Formula; Method; log10 of the forward rate constant in s⁻¹ at 200 °C, per site at unit coverages; log10 of the forward rate constant in s⁻¹ at 300 °C, per site at unit coverages; log10 of the forward rate constant in s⁻¹ at 400 °C, per site at unit coverages; log₁₀(k_−1/s⁻¹), reverse step, per site with θ = 1 for each reacting adsorbate, T = 300 °C
the reaction CHCHC(O)CCHC* + O* → CCHC(O)CCHC* + OH* on Mo(110); harmonic transition-state theory on RPBE//rev-vdW-DF2; -2.7; 0.1; 2.0; 6.7